DFT results

LiNi3 (Pm-3m) / r²SCAN / volume per atom 10.5 A^3/atom